DFT results

1. chalcopyrite cadmium germanium phosphide (space group I$\bar{4}$2d, #122), -3% biaxial strain parallel to (110), zero out-of-plane strain: MACE-MPA-0 (machine-learned potential) lowest optical phonon at the zone centre (negative if imaginary) 46.96 cm⁻¹
2. TiIrAg$_2$ (space group P4/mmm, #123): PBEsol+DMFT largest lasting moment of a d shell in the paramagnet 0.456 μB, largest instantaneous moment of a d shell 1.642 μB, mass enhancement of the quasiparticles 1.345